DFT results

As₂O₃ (arsenic(III) oxide) (No. 33) / evGW0 from r2SCAN / evGW0 direct band gap: 6.66 eV; vs lab value: As2O3 (monoclinic, P21/c): band gap 4.0 eV
Hf₂N₂S (No. 164) / evGW0 from r2SCAN / evGW0 direct band gap: 3.11 eV
MgPdW₂O₈ (No. 131) / evGW0 from r2SCAN / evGW0 direct band gap: 5.22 eV